{"formula": "trigonal HfTaSSe₃", "sg": "#156", "case": "Br substitutional on S (BrS), site fraction 1/4", "xc": "PET-MAD-S 1.6 (machine-learned potential)", "remark": "doubtful: it includes the strain energy of another functional's geometry", "energy of substitution [eV]": -0.52}
{"formula": "A15 Ta₃Au", "case": "Nb substitutional on Ta (NbTa), site fraction 1/24", "xc": "PET-OMat-S (machine-learned potential)", "energy of substitution [eV]": -0.07}
{"formula": "trigonal Ga₂AlAs₂Sb", "sg": "#156", "case": "Si substitutional on As (SiAs) (site 1 of 4), site fraction 1/12", "xc": "PET-OMAD-S (machine-learned potential)", "energy of substitution [eV]": 1.15}
{"formula": "hexagonal MnB₂", "sg": "#191", "case": "N substitutional on B (NB), site fraction 1/16", "xc": "HSE06", "remark": "doubtful: it includes the strain energy of another functional's geometry", "energy of substitution [eV]": 2.60}
{"formula": "cubic Cr₂₃C₆", "sg": "#225", "case": "Mo substitutional on Cr (MoCr) (3-fold site), site fraction 1/23", "xc": "LDA", "remark": "doubtful: it includes the strain energy of another functional's geometry", "energy of substitution [eV]": 0.80}
{"formula": "Pd3NiSe4", "sg": "P42/m", "case": "Sb substituting for Pd (site 1 of 2), 1 in 12", "xc": "r2SCAN", "energy of substitution [eV]": 0.76}
{"formula": "tetragonal TiTaNiAu", "sg": "#99", "case": "Co substitutional on Ni (CoNi), site fraction 1/8", "xc": "MACE-MPA-0 (machine-learned potential)", "energy of substitution [eV]": 0.30}
{"formula": "cubic TiMo₆Al", "sg": "#200", "case": "Zn substitutional on Al (ZnAl), site fraction 1/4", "xc": "r2SCAN", "energy of substitution [eV]": 0.94}
{"formula": "Ni2Ge", "sg": "P63/mmc", "case": "Au substituting for Ni (14-fold site), 1 in 24", "xc": "HSE06", "energy of substitution [eV]": 0.98}
{"formula": "tetragonal MoOCl₄", "sg": "#79", "case": "N substitutional on O (NO), site fraction 1/4", "xc": "r2SCAN+D3(BJ)", "energy of substitution [eV]": 4.33}
{"formula": "tetragonal Co₂NiAg", "sg": "#139", "case": "Al substitutional on Co (AlCo), site fraction 1/18", "xc": "PET-OMat-S (machine-learned potential)", "energy of substitution [eV]": -1.36}
{"formula": "orthorhombic LaVO₃", "case": "H substitutional on O (H_O) (5-fold site), site fraction 1/24", "xc": "r2SCAN", "remark": "not the ground state", "energy of substitution [eV]": 4.53}
{"formula": "trigonal Mg₃Nb₆O₁₁", "sg": "#164", "case": "Be substitutional on Mg (BeMg) (4-fold site), site fraction 1/9", "xc": "PBEsol", "energy of substitution [eV]": 1.16}
{"formula": "trigonal TiMo₂Se₆", "sg": "#156", "case": "Te substitutional on Se (TeSe) (site 6 of 6), site fraction 1/24", "xc": "mBEEF", "remark": "doubtful: it includes the strain energy of another functional's geometry", "energy of substitution [eV]": 0.46}
{"formula": "InGa3Se2S2", "sg": "P-3m1", "case": "Ge substituting for Ga (next to 1 Ga and 3 Se), 1 in 18", "xc": "rVV10", "energy of substitution [eV]": 1.43}
{"formula": "hexagonal ordered W₀.₂Mo₀.₈N", "sg": "#187", "case": "C substitutional on N (CN) (site 3 of 3), site fraction 1/20", "xc": "optPBE-vdW", "remark": "doubtful: it includes the strain energy of another functional's geometry", "energy of substitution [eV]": -0.16}
{"formula": "hexagonal CdS", "case": "Lu substitutional on Cd (LuCd), site fraction 1/18", "xc": "PET-OMAD-S (machine-learned potential)", "energy of substitution [eV]": -2.06}
{"formula": "Y2PdCu3Ga4", "sg": "C222", "case": "Si substituting for Ga (site 3 of 3), 1 in 12", "xc": "PBEsol", "energy of substitution [eV]": -0.62}
{"formula": "W4Ag", "sg": "I4/m", "case": "Cd substituting for Ag, 1 in 5", "xc": "r2SCAN", "energy of substitution [eV]": -0.33}
{"formula": "HfZr3NbN5", "sg": "I4mm", "case": "Se substituting for N (next to 4 Hf, 1 Nb and 1 Zr), 1 in 25", "xc": "TM", "remark": "doubtful: it includes the strain energy of another functional's geometry", "energy of substitution [eV]": 4.26}
{"formula": "orthorhombic CoSO₄", "sg": "#62", "case": "N substitutional on O (NO) (3-fold site), site fraction 1/32", "xc": "r2SCAN", "remark": "not the ground state", "energy of substitution [eV]": 4.17}
{"formula": "YRhH6", "sg": "R-3m", "case": "La substituting for Y, 1 in 8", "xc": "r2SCAN", "energy of substitution [eV]": -0.52}
{"formula": "Ni2AuCuSn4", "sg": "P-3m1", "case": "Cd substituting for Sn (next to 3 Cu and 3 Ni), 1 in 16", "xc": "PET-MAD-S 1.6 (machine-learned potential)", "energy of substitution [eV]": 0.59}
{"formula": "Cu3Au-type MnPt₃", "case": "Ni substitutional on Pt (NiPt), site fraction 1/24", "xc": "PET-OMat-S (machine-learned potential)", "energy of substitution [eV]": 0.25}